Computed values

Q: What does HSE06 give for MoPt3 [P6_3/mmc, hexagonal]?
A: The density of states within about 0.4 eV of the Fermi level is 0.475 states/eV per atom.

Q: What does vdW-DF-C09 give for Pd8Sn(110) [I4/mmm, tetragonal] (slab thickness = 17.6 Å)?
A: The surface energy is 2.13 J/m2.

Q: What does HSE06 give for a (001)-cut slab of Cu2Al (roughly 11 Å in thickness, outermost Al sites occupied by Ag)?
A: The density of states within about 0.2 eV of the Fermi level is 0.259 states/eV per atom.

Q: What does vdW-DF3-opt1 give for CsAuC2 [P4/mmm, tetragonal]?
A: The calculated widest gap near the Fermi level is 1.802 eV and the calculated gap between filled and empty levels is 1.802 eV.

Q: What does PBEsol give for a (11-20)-cut slab of TaWC2 (roughly 7 Å in thickness, outermost Ta sites occupied by Ti)?
A: The work function is 3.98 eV.

Q: What does MS-B86bl give for neutral oxygen at an interstitial site in CsAgZrF6 [P312, trigonal] (27-atom simulation cell)?
A: The net spin moment of the cell is 2 μB and the largest spin moment on one atom is 1.071 μB.

Q: What does r2SCAN give for PdPtSi4 [Fdd2, orthorhombic]?
A: The calculated band gap is 0.00 eV.

Q: What does HSE06 give for a bismuth substitutional on magnesium in MgY2Te4 [I4_1/amd, tetragonal] (1 in every 4 substituted)?
A: The calculated widest gap near the Fermi level is 1.041 eV and the calculated gap between filled and empty levels is 0.000 eV.

Q: What does LDA give for a strontium substitutional on calcium in Ca2Pd3Zn [R-3m, rhombohedral] (1 in every 8 substituted) (remark: doubtful: it includes the strain energy of another functional's geometry)?
A: The substitution energy is 0.30 eV.

Q: What does r2SCAN give for an iridium substitutional on tellurium in α-TeO2 (1 in every 8 substituted)?
A: The substitution energy is 2.74 eV.

Q: What does PBEsol give for a neutral hydrogen monovacancy in CeRuSiH [P4/nmm, tetragonal] (32-atom simulation cell)?
A: The mean outward shift of the defect site's first shell of neighbours is 0.067 Å and the largest shift of a host atom is 0.067 Å.

Task: estimate the HISS+SOC result for HfCuGe2(100) [P4/nmm, tetragonal] (slab thickness = 7.5 Å) (remark: doubtful: it includes the strain energy of another functional's geometry).
Answer: surface energy 1.93 J/m2

Task: estimate the LDA result for a phosphorus substitutional on nitrogen in Ta4Al2CN [P-3m1, trigonal] (1 in every 4 substituted).
Answer: density of states within about 0.4 eV of the Fermi level 0.333 states/eV per atom

Task: estimate the HSEsol result for K2UO4(001) [I4/mmm, tetragonal] (slab thickness = 19.8 Å).
Answer: ionization energy 4.85 eV

Q: What does SevenNet-0 (machine-learned potential) give for neutral hydrogen at an interstitial site in K2IrF6 [P-3m1, trigonal] (27-site supercell, all Δμ = 0 relative to the elemental phases)?
A: The defect formation energy is -0.62 eV.

Task: estimate the PBEsol result for Y5AgIn4 [P4/mmm] (remark: without LO-TO splitting).
Answer: top optical phonon 147 cm-1